Calculated properties

orthorhombic Ba4GaTaO8 [Cmmm], rubidium-on-barium substitution (site 1 of 2), 25% Rb
functional: r2SCAN+D3(BJ)-ATM
net spin moment of the cell: 1 μB
largest spin moment on one atom: 0.508 μB

monoclinic Hf2WTiO8 [Pm], chlorine-on-oxygen substitution (site 6 of 8), 1 in 16
functional: HISS
remark: doubtful
net spin moment of the cell: 5 μB

hexagonal Rb2NaP [P6_3/mmc], neutral phosphorus vacancy, 32-atom cell
functional: r2SCAN+D4
net spin moment of the cell: 1 μB
largest spin moment on one atom: 0.029 μB

Y2Si2O7 [P21/m], Ti substituting for Y, 1 in 8
functional: PBEsol
net spin moment of the cell: 1 μB
largest spin moment on one atom: 0.749 μB

monoclinic KNaRu2O6 [C2/c], lithium-on-sodium substitution, 16.7% Li
functional: PBEsol
remark: not the ground state
net spin moment of the cell: 12 μB
largest spin moment on one atom: 0.453 μB

orthorhombic potassium manganese fluoride [Pnma], oxygen-on-fluorine substitution (3-fold site), 8.33% O
functional: vdW-DF2
remark: not the ground state
net spin moment of the cell: 19 μB
largest spin moment on one atom: 4.524 μB

hexagonal WSTe [P-6m2], neutral tungsten vacancy (next to 6 S), 24-atom cell
functional: r2SCAN+D3(BJ)
remark: doubtful: the moment doesn't fit the electron count, so bands are partly filled on this k-mesh
net spin moment of the cell: 1.385 μB
largest spin moment on one atom: 0.117 μB

trigonal TiPt4Se5Te5 [P3m1], neutral tellurium vacancy (site 3 of 5), 45-atom cell
functional: r2SCAN+D3(BJ)
remark: doubtful
net spin moment of the cell: 0.609 μB

triclinic InGa6P7 [P1], neutral phosphorus vacancy (site 3 of 4), 28-atom cell
functional: TASK
remark: doubtful: the moment doesn't fit the electron count, so bands are partly filled on this k-mesh
net spin moment of the cell: 0.815 μB
largest spin moment on one atom: 0.228 μB

Al6BAs7 [R3m], neutral As vacancy (site 4 of 7), 56-atom cell
functional: PBEsol
remark: doubtful
net spin moment of the cell: 0.976 μB

L12 FePd3, lead-on-iron substitution, 1 in 8
functional: r2SCAN
remark: doubtful
net spin moment of the cell: 31.75 μB

triclinic CsMnTe2 [P-1], lead-on-manganese substitution, 1 in 8
functional: MS1
remark: doubtful: the moment doesn't fit the electron count, so bands are partly filled on this k-mesh
net spin moment of the cell: 4.333 μB
largest spin moment on one atom: 4.034 μB

L12 TiAl3 [Pm-3m], Fe substituting for Al, 1 in 24
functional: r2SCAN
remark: doubtful
net spin moment of the cell: 1.961 μB

monoclinic MgCd2HgS4 [Pm], neutral mercury vacancy, 32-atom cell
functional: r2SCAN+D4
remark: doubtful: the moment doesn't fit the electron count, so bands are partly filled on this k-mesh
net spin moment of the cell: 1.884 μB
largest spin moment on one atom: 0.234 μB

monoclinic In2Ga2AlN5 [Cm], neutral nitrogen self-interstitial, 30-atom cell
functional: r2SCAN
net spin moment of the cell: 1.074 μB
largest spin moment on one atom: 0.291 μB

trigonal TaMo3Se6Te2 [P3m1], antimony-on-molybdenum substitution (site 2 of 3), 1 in 9
functional: r2SCAN+rVV10
remark: doubtful
net spin moment of the cell: 1.974 μB

Ge2N2O [Cm], Cd substituting for Ge, 1 in 12
functional: mBEEF
net spin moment of the cell: 2 μB
largest spin moment on one atom: 0.606 μB

Rb3AuSn4 [Pmmn], Ni substituting for Au, 1 in 4
functional: r2SCAN+rVV10
net spin moment of the cell: 1 μB
largest spin moment on one atom: 0.503 μB

BiSb3Se4Te2, arsenic-on-tellurium substitution (next to 1 Bi and 5 Sb) in a sheet, 1 in 4
functional: LAK
remark: doubtful: the moment doesn't fit the electron count, so bands are partly filled on this k-mesh
net spin moment of the cell: 0.778 μB
largest spin moment on one atom: 0.132 μB

wurtzite indium arsenide, chromium-on-indium substitution, 1 in 18
functional: vdW-DF2
remark: doubtful: the moment doesn't fit the electron count, so bands are partly filled on this k-mesh
net spin moment of the cell: 2.75 μB
largest spin moment on one atom: 2.790 μB

AlBN2 [P-4m2], neutral N vacancy (next to 2 Al and 2 B), 32-atom cell
functional: r2SCAN
remark: doubtful
net spin moment of the cell: 0.499 μB
largest spin moment on one atom: 0.105 μB

SiSTe [P-1], Sb substituting for Si, 1 in 12
functional: DD-PBE0
remark: doubtful
net spin moment of the cell: 1 μB

CaF2 [Pnma], Sc substituting for Ca, 1 in 8
functional: r2SCAN+D3(BJ)-ATM
net spin moment of the cell: 1 μB
largest spin moment on one atom: 0.632 μB

orthorhombic LaNiO3 [Imma], zinc-on-nickel substitution, 1 in 8
functional: BEEF-vdW
remark: doubtful: the result may owe much to the strain of another method's geometry
net spin moment of the cell: 3.351 μB
largest spin moment on one atom: 0.815 μB

Sr2CrTaO6 [I4/m], In substituting for Sr, 1 in 8
functional: r2SCAN+rVV10
remark: not the ground state
net spin moment of the cell: 11 μB
largest spin moment on one atom: 2.484 μB

MgCdZn4O6 [P3], neutral Zn vacancy (site 2 of 2), 36-atom cell
functional: PBEsol
remark: doubtful: the moment doesn't fit the electron count, so bands are partly filled on this k-mesh
net spin moment of the cell: 1.877 μB
largest spin moment on one atom: 0.260 μB

cubic Li9NS3 [Pm-3m], cadmium-on-lithium substitution (8-fold site), 1 in 36
functional: r2SCAN+rVV10
net spin moment of the cell: 1 μB
largest spin moment on one atom: 0.103 μB

Sc3In2Ga2N7 [R3m], Si substituting for N (site 3 of 7), 4.76% Si
functional: r2SCAN+D3(BJ)
net spin moment of the cell: 0.920 μB
largest spin moment on one atom: 0.203 μB

trigonal RbHgBiBr6 [P312], neutral fluorine interstitial defect, 27-atom cell
functional: r2SCAN
net spin moment of the cell: 1 μB
largest spin moment on one atom: 0.240 μB

monoclinic niobium tetratelluride [C2/c], cobalt-on-niobium substitution, 1 in 6
functional: r2SCAN
remark: doubtful: the moment doesn't fit the electron count, so bands are partly filled on this k-mesh
net spin moment of the cell: 3.218 μB
largest spin moment on one atom: 2.059 μB

trigonal MgCd2ZnO4 [P3m1], neutral cadmium vacancy (site 3 of 4), 48-atom cell
functional: HLE16
remark: doubtful: the moment doesn't fit the electron count, so bands are partly filled on this k-mesh
net spin moment of the cell: 1.767 μB
largest spin moment on one atom: 0.471 μB

monoclinic In5GaAs2Sb4 [Cm], titanium-on-indium substitution (site 2 of 5), 1 in 15
functional: AM05
remark: doubtful: the moment doesn't fit the electron count, so bands are partly filled on this k-mesh
net spin moment of the cell: 0.834 μB
largest spin moment on one atom: 0.766 μB